Computed values

monoclinic CuTa5 (space group C2/m, No. 12) | WC | calculated electronic band gap 0.00 eV